DFT results

monoclinic K2 Mg1 Se4 Zn2 (space group C2/m, No. 12) / r2SCAN+D4 / hole conductivity effective mass (directional harmonic mean) 1.026 m_0
trigonal Ga1 Ge1 P1 (space group P3m1, No. 156) / optPBE-vdW / hole conductivity effective mass (directional harmonic mean) 0.092 m_0
GaPOSe2S (space group P1) / DFT-r2SCAN / hole conductivity effective mass (directional harmonic mean) 1.478 m_0 / highest Γ-point phonon frequency of the simulation cell 967.6 cm⁻¹ / mixing energy relative to GaPOS3 and GaPOSe3 in the P1 structure -0.480 meV per atom
tetragonal Ag1 Cd1 Cu1 Ge1 S4 (space group I-4, No. 82) / DFT (LDA) / hole conductivity effective mass (directional harmonic mean) 0.188 m_0
RbMgP (space group P4/nmm) / BLYP (remark: doubtful) / hole conductivity effective mass (directional harmonic mean) 0.775 m_0
tetragonal Ag1 Cu1 Ge1 Hg1 S4 (space group I-4, No. 82) / DFT-r2SCAN (remark: doubtful: the gap is so narrow that the bands may be inverted) / hole conductivity effective mass (directional harmonic mean) 0.203 m_0
tetragonal ordered Sc0.2Ga0.8N (space group I-4m2, No. 119) / MS-PBEl / hole conductivity effective mass (directional harmonic mean) 0.736 m_0
orthorhombic S1 Sc2 Se2 (space group Immm, No. 71) / DFT-r2SCAN / hole conductivity effective mass (directional harmonic mean) 0.333 m_0
cubic As3 P1 Rh4 Zr4 (space group P-43m, No. 215) / DFT-PBEsol / hole conductivity effective mass (directional harmonic mean) 0.371 m_0 / Hill shear modulus 63.08 GPa / Young's modulus E in the Hill approximation 167.9 GPa / highest Γ-point phonon frequency of the simulation cell 279.8 cm⁻¹ / mixing energy relative to ZrRhAs and ZrRhP in the F-43m structure 3.228 meV per atom / VRH Poisson's ratio 0.331
VNO (space group I41md) / DFT-r2SCAN / hole conductivity effective mass (directional harmonic mean) 0.416 m_0
orthorhombic Mg1 Pb4 S2 Se3 (space group Immm, No. 71) / DFT-r2SCAN / hole conductivity effective mass (directional harmonic mean) 0.193 m_0 / highest Γ-point phonon frequency of the simulation cell 217.7 cm⁻¹
monoclinic F1 H4 Li5 (space group C2/m, No. 12) / DFT-r2SCAN / hole conductivity effective mass (directional harmonic mean) 0.861 m_0
LuScIn2N4 (space group R-3m) / DFT-r2SCAN / hole conductivity effective mass (directional harmonic mean) 0.423 m_0
tetragonal Cl2 F1 Pb1 (space group I4/mmm, No. 139) / DFT-PBEsol / hole conductivity effective mass (directional harmonic mean) 0.534 m_0 / highest Γ-point phonon frequency of the simulation cell 392.6 cm⁻¹
tetragonal Al1 Au1 Te2 (space group I-42d, No. 122) / DFT-r2SCAN / hole conductivity effective mass (directional harmonic mean) 0.175 m_0
CsLuRuH6 (space group F-43m) / DFT (LDA) / hole conductivity effective mass (directional harmonic mean) 2.990 m_0
CsYSSe (space group R3m) / DFT-PBEsol (remark: doubtful) / hole conductivity effective mass (directional harmonic mean) 0.593 m_0
Tl3SO4F (space group P-43m) / mBJ / hole conductivity effective mass (directional harmonic mean) 1.237 m_0
tetragonal Ba2 I2 Mg1 Se2 (space group I4/mmm, No. 139) / LAK / hole conductivity effective mass (directional harmonic mean) 0.745 m_0
MgHg2Te3 (space group Cmc21) / DFT-r2SCAN / hole conductivity effective mass (directional harmonic mean) 0.195 m_0
Ba3Sr3SSe3Te2 (space group Cm) / vdW-DF-C09 / hole conductivity effective mass (directional harmonic mean) 0.445 m_0
rhombohedral Ca1 Pb1 S2 (space group R-3m, No. 166) / TM / hole conductivity effective mass (directional harmonic mean) 0.348 m_0
AgSc3As2Se2 (space group P-4m2) / r2SCAN+SOC / hole conductivity effective mass (directional harmonic mean) 1.030 m_0
Fr2YInI6 (space group Fm-3m) / r2SCAN+D3(BJ)-ATM / hole conductivity effective mass (directional harmonic mean) 0.469 m_0
Na3GaP2O8 (space group C2/m) / r2SCAN+D3(BJ)-ATM / hole conductivity effective mass (directional harmonic mean) 1.878 m_0
OsTeSe (space group Pmn21) / mTASK / hole conductivity effective mass (directional harmonic mean) 0.723 m_0
LuIn2AuO6 (space group P-1) / DFT-r2SCAN (remark: doubtful) / hole conductivity effective mass (directional harmonic mean) 1.318 m_0
monoclinic S3 Se1 Te3 Y4 (space group C2, No. 5) / DFT (LDA) (remark: doubtful) / hole conductivity effective mass (directional harmonic mean) 0.466 m_0
tetragonal Al1 In1 N4 Sc2 (space group P4mm, No. 99) / DFT-r2SCAN (remark: doubtful) / hole conductivity effective mass (directional harmonic mean) 0.615 m_0
tetragonal Li1 Te2 Y1 (space group I41/amd, No. 141) / WC / hole conductivity effective mass (directional harmonic mean) 0.306 m_0 / Hill shear modulus 25.77 GPa / Young's modulus E in the Hill approximation 64.10 GPa / elastic stiffness coefficient c11 117.9 GPa / elastic stiffness coefficient c12 19.83 GPa
cubic Al1 Hf1 Li1 Pd1 (space group F-43m, No. 216) / DFT-PBEsol / hole conductivity effective mass (directional harmonic mean) 0.648 m_0 / Hill shear modulus 74.96 GPa / Young's modulus E in the Hill approximation 188.1 GPa / elastic stiffness coefficient c11 189.2 GPa / elastic stiffness coefficient c12 97.35 GPa
monoclinic Cd2 P3 Sb1 Sn2 (space group C2, No. 5) / TASK / hole conductivity effective mass (directional harmonic mean) 0.165 m_0